DFT results

Compound & Symmetry & Case & Theory & Remark & Result \\
\hline
rhombohedral AlLaO3 & R-3c & point defect Fe_Al, total spin moment of 4 μB in the +1 charge state and 5 μB in the 0 charge state & r2SCAN + one-dimensional multiphonon theory with HSE06 coupling & the carrier changes its orbital on the way; from an extrapolated curve; such values missed their lab check badly, and real capture can be far faster & hole capture cross section by direct multiphonon emission at 300 K for the defect in charge state 0 1.7e-15 cm² \\
α-quartz GeO2 & P3_121 & point defect P_Ge, total spin moment of 1 μB in the 0 charge state and 0 μB in the -1 charge state & r2SCAN + one-dimensional multiphonon theory with HSE06 coupling & one charge is never the lowest (negative U); from an extrapolated curve; other routes probably dominate; such values missed their lab check badly, and real capture can be far faster & hole capture cross section by direct multiphonon emission at 300 K for the defect in charge state -1 6.8e-23 cm² \\
wurtzite GaN & P63mc & O on N's site next to a vacancy of Ga, net spin 1 μB at charge -1 and 0 μB at charge -2 & r2SCAN + one-dimensional multiphonon theory with HSE06 coupling & other routes probably dominate; such values missed their lab check badly, and real capture can be far faster & direct multiphonon electron capture cross-section at 300 K, charge state -1 9.2e-21 cm² \\
β-Ga2O3 & C2/m & point defect Be_Ga, Ga site, CN = 4 (O), d_avg = 1.84 Å, M = 1 μB (q = 0), 0 μB (q = -1) & DD-r2SCAN + one-dimensional multiphonon theory with HSE06 coupling & the carrier changes its orbital on the way; such values missed their lab check badly, and real capture can be far faster & direct multiphonon electron capture cross-section at 300 K, charge state 0 1.4e-22 cm² \\